Computed values

Crystal; System; Functional; Remark; Result
amorphous InGaZnO₄ generated with a cooling rate of 3 K/ps; "O atom (bonded to 3 In and 1 Zn; 3.47 Å from the defect) at an O vacancy holding one H (charge -1; as H on metal; the missing O was bonded to 1 In, 1 Ga and 2 Zn; nearest metals Ga at 1.7 Å, Zn at 1.9 Å, In at 2.4 Å, Zn at 2.5 Å and Ga at 3.5 Å)"; LAK on r2SCAN geometries; "such values missed their lab check; a learned potential made the glass; it may ionize in a larger cell; metals trap two of the electrons, and in HSE06 such forms are almost never as stable as charge +1"; ¹⁷O quadrupolar coupling constant C_Q 1.97 MHz
Cl atom loss from gas-phase TiFCl₂⁻ to give TiFCl⁻; -; ωB97M-V//ωB97X-D3(BJ); "not checked against measurements; a ground state's spin is unsure"; ΔE of dissociation at 0 K 5.22 eV